First-principles data

crystal; case; theory; remark; result
substitutional Sc at the Rh site 0.2 Å below the Al/Rh-terminated RhAl(110) surface; -; BEEF-vdW on rescaled rev-vdW-DF2 geometries; the same calculation in rev-vdW-DF2 missed its lab check on pure metals; "Sc-for-Rh substitution energy vs. solid scandium and rhodium 0.94 eV; energy change on moving the impurity to this site from an equivalent site 4.3 Å below the surface -1.36 eV"
Si–N bond cleavage in Si(NH2)F2-NHSiH3 (a silicon nitride cluster model) by OH⁻ with N(CH3)4⁺ in aqueous solution; 1 M pre-complexed etchant, +3 explicit H2O, associative route; ωB97M-V/SMD//B3LYP-D4; "this method missed its lab check; the vibrations don't confirm a saddle"; electronic energy change from the isolated reactants to the first TS (silicon–oxygen bond formation and hydrogen transfer) -35.7 kJ/mol